Simulation summary

We ran optB88-vdW on rev-vdW-DF2 geometries on an ordered monolayer of the thiol C10H5F17S (R-SH → RS* + ½ H2, R = 1H,1H,2H,2H-perfluorodecyl) on bare Ru(0001) (remark: this kind of calculation missed its lab check) and found that its packing density with the lowest energy per molecule (out of 2.27, 2.65 and 3.17) is 2.65 molecules/nm².
When an ordered monolayer of the amine C12H27N (R-NH2 → RNH2*, R = dodecyl) on bare anatase TiO2(101) slab is calculated with r2SCAN+rVV10 on rev-vdW-DF2 geometries (remark: this kind of calculation missed its lab check), the packing density with the lowest energy per molecule (out of 2.58, 3.45 and 5.17) is 2.58 molecules/nm².
When an ordered monolayer of the phosphonic acid C12H27O3P (R-PO(OH)2 → RPO3H* + H*, R = dodecyl, H* on a surface anion) on bare monoclinic WO3(001) is calculated with optB88-vdW on rev-vdW-DF2 geometries (remark: this kind of calculation missed its lab check; at one density or more, protons moved, so the layer isn't quite the equation's product), the packing density with the lowest energy per molecule (out of 1.84 and 3.69) is 3.69 molecules/nm².
We ran BEEF-vdW on rev-vdW-DF2 geometries on an ordered monolayer of the thiol C12H23F3S (R-SH → RS* + H*, R = 12,12,12-trifluorododecyl, H* on a surface anion) on bare m-HfO2(-111) surface (remark: this kind of calculation missed its lab check; at one density or more, protons moved, so the layer isn't quite the equation's product) and found that its packing density with the lowest energy per molecule (out of 2.29 and 4.58) is 2.29 molecules/nm².
When an ordered monolayer of the carboxylic acid C12H22O2 (R-COOH → RCOO* + H*, R = undec-10-enyl, H* on a surface anion) on alpha-phase Al2O3 with a clean exposed (0001) plane is calculated with BEEF-vdW on rev-vdW-DF2 geometries (remark: this kind of calculation missed its lab check), the packing density with the lowest energy per molecule (out of 2.56, 3.41 and 5.11) is 3.41 molecules/nm².
When an ordered monolayer of the phosphonic acid C6H7O3P (R-PO(OH)2 → RPO3H* + ½ H2, R = phenyl) on (111) face of bare copper is calculated with optB88-vdW on rev-vdW-DF2 geometries (remark: this kind of calculation missed its lab check), the packing density with the lowest energy per molecule (out of 3.64, 4.55 and 5.21) is 4.55 molecules/nm².
When an ordered monolayer of the carboxylic acid C13H23F3O2 (R-COOH → RCOO* + H*, R = 12,12,12-trifluorododecyl, H* on a surface anion) on clean Cu2O(111) surface is calculated with optB88-vdW on rev-vdW-DF2 geometries (remark: this kind of calculation missed its lab check; a non-stoichiometric surface may be more stable; at one density or more, protons moved, so the layer isn't quite the equation's product; at one density or more, includes a rearrangement of the surface), the packing density with the lowest energy per molecule (out of 2.15 and 3.23) is 3.23 molecules/nm².
When an ordered monolayer of the thiol C12H26S (R-SH → RS* + ½ H2, R = dodecyl) on (110) face of bare tungsten is calculated with rev-vdW-DF2 (remark: this kind of calculation missed its lab check), the packing density with the lowest energy per molecule (out of 3.54, 4.04 and 4.72) is 3.54 molecules/nm².
We ran r2SCAN+rVV10 on rev-vdW-DF2 geometries on an ordered monolayer of the carboxylic acid C9H18O2 (R-COOH → RCOO* + H*, R = octyl, H* on a surface anion) on bare m-ZrO2(-111) surface (remark: this kind of calculation missed its lab check) and found that its packing density with the lowest energy per molecule (out of 2.25 and 4.51) is 2.25 molecules/nm².
We ran BEEF-vdW on rev-vdW-DF2 geometries on an ordered monolayer of the alkene C14H28 (Si-H* + R-CH=CH2 → Si-CH2CH2R*, R = dodecyl) on H-terminated Si(111) (one H per surface Si atom) (remark: this kind of calculation missed its lab check) and found that its packing density with the lowest energy per molecule (out of 3.13, 3.91 and 5.21) is 3.13 molecules/nm².
When an ordered monolayer of the thiol C10H5F17S (R-SH → RS* + ½ H2, R = 1H,1H,2H,2H-perfluorodecyl) on (111) face of bare gold is calculated with optB88-vdW on rev-vdW-DF2 geometries (remark: this kind of calculation missed its lab check; without the metal adatoms that real thiolates bind; without the herringbone reconstruction), the packing density with the lowest energy per molecule (out of 2.29, 2.75 and 3.43) is 2.29 molecules/nm².
We ran optB88-vdW on rev-vdW-DF2 geometries on an ordered monolayer of the aminosilane C22H49NSi (O-H* + R-SiMe2(NMe2) → O-SiMe2R* + HNMe2, R = octadecyl) on α-quartz SiO2(0001) slab with a geminal hydroxyl coverage of 9.7 OH/nm² (remark: this kind of calculation missed its lab check) and found that its packing density with the lowest energy per molecule (out of 1.95, 2.44 and 3.25) is 1.95 molecules/nm².
When an ordered monolayer of the silanetriol C18H40O3Si (O-H* + R-Si(OH)3 → O-Si(OH)2R* + H2O, R = octadecyl) on 4H-SiC(0001), with one OH on each top Si atom is calculated with BEEF-vdW on rev-vdW-DF2 geometries (remark: this kind of calculation missed its lab check; on the hexagonally stacked one of this polytype's two terraces; the silanes aren't cross-linked; at one density or more, a proton has passed between the heads, so the equation gives their average form), the packing density with the lowest energy per molecule (out of 3.49, 4.07 and 4.88) is 3.49 molecules/nm².
We ran BEEF-vdW on rev-vdW-DF2 geometries on an ordered monolayer of the phosphonic acid C12H27O3P (R-PO(OH)2 → RPO3H* + ½ H2, R = dodecyl) on (110) face of bare molybdenum (remark: this kind of calculation missed its lab check) and found that its packing density with the lowest energy per molecule (out of 3.58, 4.09 and 4.77) is 4.77 molecules/nm².
When an ordered monolayer of the thiol C8H18S (R-SH → RS* + H*, R = octyl, H* on a surface anion) on bare GaN(10-10) is calculated with optB88-vdW on rev-vdW-DF2 geometries (remark: this kind of calculation missed its lab check), the packing density with the lowest energy per molecule (out of 2.43, 3.04 and 4.06) is 3.04 molecules/nm².